Simulation summary

NdBi2O4I (P4/mmm), Te on I's site by r²SCAN with HSE06 band edges → number of singly occupied orbitals in the +1 charge state 2, number of singly occupied orbitals in the 0 charge state 1, number of singly occupied orbitals in the -1 charge state 0.00
Sr3ZnPtO6 (R-3c), Pt vacancy by r²SCAN with HSE06 band edges (remark: further charges may be stable) → number of singly occupied orbitals in the +2 charge state 0.00, number of singly occupied orbitals in the 0 charge state 0.00, number of singly occupied orbitals in the -3 charge state 1, number of singly occupied orbitals in the -4 charge state 0.00
Ca2Zr3O8 (calcium zirconium oxide) (C2/m, #12), La atom occupying a Ca lattice site by r²SCAN with HSE06 band edges (remark: further charges may be stable) → number of singly occupied orbitals in the +1 charge state 0.00, number of singly occupied orbitals in the 0 charge state 1
ordered WSe0.5S1.5 (Pm, #6), antisite S on the W sublattice, at (0.49, 0.5, 1.0) on the 1b Wyckoff position by r²SCAN+rVV10 with HSE06 band edges → number of singly occupied orbitals in the 0 charge state 0.00, number of singly occupied orbitals in the -1 charge state 1, number of singly occupied orbitals in the -2 charge state 0.00
scheelite VLuO4, Cl atom occupying an O lattice site by r²SCAN with HSE06 band edges → number of singly occupied orbitals in the +1 charge state 0.00, number of singly occupied orbitals in the 0 charge state 1
KNa2O2H (I4mm, #107), N atom occupying an O lattice site, site 2a: 0 0 0.36 by r²SCAN with HSE06 band edges → number of singly occupied orbitals in the 0 charge state 1, number of singly occupied orbitals in the -1 charge state 0.00
SrCaZnP2 (strontium calcium zinc phosphide) (Cmc21, #36), Cr atom occupying a Zn lattice site by r²SCAN with HSE06 band edges → number of singly occupied orbitals in the +1 charge state 3, number of singly occupied orbitals in the 0 charge state 4, number of singly occupied orbitals in the -1 charge state 5
Y3CuO6 (yttrium copper oxide) (P-1, #2), F atom occupying an O lattice site, Wyck. 2i, x/a = 0.48, y/b = 0.74, z/c = 0.98 by r²SCAN with HSE06 band edges (remark: further charges may be stable) → number of singly occupied orbitals in the +1 charge state 0.00, number of singly occupied orbitals in the 0 charge state 1
SrAs2O6 (P-31m), interstitial O by r²SCAN with HSE06 band edges → number of singly occupied orbitals in the +2 charge state 2, number of singly occupied orbitals in the +1 charge state 1, number of singly occupied orbitals in the 0 charge state 0.00, number of singly occupied orbitals in the -2 charge state 0.00
Ba3ZnPtO6 (barium zinc platinum oxide) (R-3c, #167), F atom occupying an O lattice site by r²SCAN with HSE06 band edges → number of singly occupied orbitals in the +1 charge state 0.00, number of singly occupied orbitals in the 0 charge state 1, number of singly occupied orbitals in the -1 charge state 0.00
CdCuAgSiS4 (I-4, #82), vanadium atom occupying a Cu lattice site by r²SCAN with HSE06 band edges → number of singly occupied orbitals in the +2 charge state 2, number of singly occupied orbitals in the +1 charge state 3, number of singly occupied orbitals in the 0 charge state 4
BaZn2As2O8 (P21/c, #14), Si atom occupying an As lattice site, 4e Wyckoff site, (x, y, z) = (0.06, 0.09, 0.74) by r²SCAN with HSE06 band edges (remark: further charges may be stable) → number of singly occupied orbitals in the 0 charge state 1, number of singly occupied orbitals in the -1 charge state 0.00